When the neutral V(N) defect (next to 2 In and 4 Y) in YInN2 (space group P4/mmm, No. 123) (supercell size: 32 atoms) is calculated with PBEsol, the mean outward shift of the defect site's first shell of neighbours is 0.029 Å and the largest shift of a host atom is 0.078 Å.
We ran HSE06@PBE on the (001) surface of Hg3O2Cl2 (space group P21/c) (9.6 Å film) (remark: doubtful: the cells may differ in a second way, such as a distortion that only some of them made, so their differences needn't come from the stated change) and found that its calculated smallest direct gap is 3.325 eV.
When B2AlP2As(11-20) surface (space group P3m1, No. 156) (thickness t = 5.2 Å) is calculated with PBE, the mean distance to the nearest neighbour is 2.019 Å, the distance between the film's outermost nuclei is 4.334 Å and the shortest distance between two atoms is 1.913 Å.
When Mg substituting for Cd (12-fold site) in KCd13 (space group Fm-3c) (1 in 26) is calculated with PBEsol, the lattice constant a is 13.63 Å, the mean distance from the doped site to its 12 nearest neighbours is 2.944 Å and the change in volume per atom is -0.402 %.
In experiments on bulk TaB (Cmcm), the band gap is 0 eV (a metal, no gap). We ran PBE+SOC on the (001) face of tantalum monoboride (TaB) (space group Fm-3m, No. 225) (thickness t = 11.5 Å) and found that its calculated band gap is 0.0 eV.
When MnFeSSe (space group Pmm2) is calculated with r²SCAN, the magnetic moment is 1.0 μB/atom.
We ran r2SCAN+SOC on α′-Ag3In(111) surface (thickness t = 4.9 Å) and found that its work function is 4.2 eV.
When NbAl (space group P-6m2, No. 187) is calculated with rSCAN, the calculated band gap is 0.0 eV.
We ran PBE on Fe3Co2Ni3 (space group Pm) (remark: doubtful: it includes the strain energy of another functional's geometry) and found that its formation energy is 0.0 eV/atom.
When CoNiB2 (space group Amm2, No. 38) is calculated with SevenNet-l3i5 (machine-learned potential), the bulk modulus is 286 GPa.
When the (110) surface of SrCaN (space group P2/m) (9.5 Å film) is calculated with r²SCAN, the calculated band gap is 0.0 eV.
When Mo2Fe (space group Fmmm, No. 69) is calculated with PBE (remark: doubtful), the magnetic moment is 0.7 μB/atom.
We ran PBEsol on Fe substituting for Co (site 1 of 4) in Ba3SrCo4O12 (space group Pm) (12.5% Fe) and found that its density of states within about 0.4 eV of the Fermi level is 0.398 states/eV per atom, its spin polarisation near the Fermi level is -71.67 %, its net spin moment of the cell is 9 μB and its largest spin moment on one atom is 1.800 μB.
When the neutral Ge(Te) defect in α-germanium telluride (space group R3m, No. 160) (Ge-rich chemical potentials, 32 atoms per supercell, biaxial ε∥ = +1.6% in (0001)) is calculated with SevenNet-0 (machine-learned potential), the formation energy is 0.8 eV.
We ran SCAN on the neutral V(Mo) defect (site 1 of 2) in δ3-molybdenum mononitride (supercell size: 32 atoms) and found that its density of states within about 0.4 eV of the Fermi level is 0.406 states/eV per atom.
We ran optB88-vdW on the (100) surface of SnSb (space group I-4m2) (6.1 Å film) and found that its density of states within about 0.2 eV of the Fermi level is 0.528 states/eV per atom.